C1 Ca3 Te1 (Pm-3m, No. 221) (-1.5% strain applied along the [001] axis) was studied in PET-MAD-S 1.6 (machine-learned potential), where its frequency of the lowest Γ-point optical mode (negative values denote imaginary frequencies) equals 87.27 cm^-1.
La1 O8 Sc1 Ta2 (Cm, No. 8) (+2% strain applied along the [100] axis) was studied in MACE-MPA-0 (machine-learned potential), where its E(ε) − E(0) equals 1.754 meV per atom and its σ (uniaxial, tension positive) equals 2.021 GPa.
GeSi2O6 (C222) (+2% biaxial strain in the (100) plane) was studied in PBEsol (remark: doubtful), where its shortest Ge–X distance (X in the first shell) equals 1.756 Å and its distance from Ge to its farthest first-shell neighbor equals 1.756 Å.
P3 Si1 V1 (Pnma, No. 62) was studied in PBE, where its formation energy from the elements equals -0.22 eV per atom.